Calculated properties

[HSE] TiNb5 (space group Cmmm), at 5 GPa: calculated band gap = 0.00 eV
[PET-OMAD-S (machine-learned potential)] LaZnPO (space group P4/nmm): volume = 17.5 Å³ per atom